DFT results

## Pb5SSe2Te2 [R-3m], R-3m order with 14% unlike pairs
GFN1-xTB (tight binding) results
energy measured from that of the R-3m ordering with an unlike-pair fraction of 29%: -0.162 meV atom⁻¹